DFT results

TlBiRbCsCl₆ (space group F4̄3m) was studied in rev-vdW-DF2, where its computed band gap Eg equals 1.87 eV.